With DFT (PBE), we obtain for a neutral Cd-on-Zn antisite defect in rhombohedral CdZnSi2O6 in R3, no. 146 (cell size N_atoms = 40) a theoretical widest band gap in the vicinity of the Fermi level of 3.067 eV and a theoretical energy gap between occupied and unoccupied states of 3.067 eV.
Calculations on hexagonal Ti4InAlN2 in P-6m2, no. 187 with DFT (PBE) yield an average DOS within approximately ±0.4 eV of the Fermi level of 0.498 states/eV per atom.
With PW91, we obtain for rhombohedral Cd2Zn2Te3Se in R3m, no. 160 a directionally averaged hole effective mass (harmonic mean) of 0.161 m_e.
With rigid-ion Morse (force field), we obtain for a (100)-oriented tetragonal Sr2ZrTiO6 surface in I4/m, no. 87 (5.6 Å thick film) a γ_surf of 1.52 J/m².
With DFT (PBE), we obtain for a (110)-oriented cubic Ta surface in Im-3m, no. 229 (7.0 Å thick film) (remark: doubtful: it includes the strain energy of another functional's geometry) a γ_surf of 2.35 J/m². Measurements on Ta (Im-3m) find a mean surface energy of 2.5 J/m² (at the melting point).
Calculations on a neutral S-on-Se antisite defect (site 2 of 2) in trigonal SnSSe in P3m1, no. 156 (24-atom simulation cell, with respect to the elemental phases) with PBE+D3(BJ) yield an E_f of -0.26 eV.
Calculations on monoclinic Ta2NbAl9 in C2/m, no. 12 with PET-OMat-S (machine-learned potential) yield a lowest ω_opt(Γ) (< 0 if imaginary) of 111.2 cm^-1.
Calculations on a neutral vacancy on the O sublattice in cubic SrTiO3 in Pm-3m, no. 221 (cell size N_atoms = 35) with DFT (PBEsol) yield an average outward displacement of the defect's nearest neighbors of 0.150 Å and a maximum host-atom displacement of 0.261 Å.
Calculations on a neutral vacancy on the Sc sublattice in rhombohedral MgScGaO4 in R3m, no. 160 (cell size N_atoms = 28) with DFT (PBEsol) yield a net μ_spin per cell of 3.001 μ_B and a maximum local spin moment of 0.518 μ_B.
Calculations on Bi incorporated on the Ta sublattice in tetragonal Ti2TaNbRu4 in P4/mmm, no. 123 (1/4 substitution) with DFT (PBEsol) yield a substitutional energy of 1.78 eV.
Calculations on a (110)-oriented orthorhombic IrSbS surface in Pmn2_1, no. 31 (12.1 Å thick film) with DFT (PBE) yield an E_vac − E_CBM of 4.53 eV.
With rSCAN, we obtain for a (10-10)-oriented hexagonal GaP surface (13.3 Å thick film) an E_vac − E_CBM of 3.92 eV. Measurements on GaP (F-43m) find an electron affinity of 3.7 eV.
With revPBE, we obtain for a (110)-oriented tetragonal Mn2ZnAl surface in P4/mmm, no. 123 (5.8 Å thick film) a net magnetic moment μ of 1.45 Bohr magnetons per atom.
With HSE06 hybrid DFT, we obtain for a (100)-oriented tetragonal Sr2HfZrO6 surface in I4/m, no. 87 (5.7 Å thick film) an E_vac − E_CBM of 1.29 eV.
Calculations on the (111) surface of fluorite CdF2 in Fm-3m (15.9 Å film) with DFT (PBE) yield a γ_surf of 0.32 J/m².
With MACE-MPA-0 (machine-learned potential), we obtain for monoclinic In5GaSbPAs4 in Pm, no. 6 a bulk modulus K of 50 GPa.